First-principles data

Task: estimate the HSE06-D3(BJ) on r2SCAN+rVV10 geometries result for an individual C atom on an unsupported graphene layer without defects (remark: r2SCAN+rVV10 missed the one such barrier measured; bonds of the sheet break open; the atom probably desorbs more easily than it passes; changing places with one of the sheet's atoms may be far easier; changing places with one of the sheet's atoms is probably far easier; partly strain, at r2SCAN+rVV10's lattice constant).
Answer: energy barrier from its landing spot through the sheet to the opposite side 2.98 eV